First-principles data

| crystal | symmetry | theory | result |
|---|---|---|---|
| V₃TaO₈ | C2 | r²SCAN+U | theoretical density 6.10 g/cm3; signed distance to the hull of all other phases (positive above) 15 meV per atom |
| SnMg₄O₅ | P2₁/c | r²SCAN+rVV10 | theoretical density 4.19 g/cm3; signed distance to the hull of all other phases (positive above) 45 meV per atom; atomization energy per atom 5.17 eV per atom |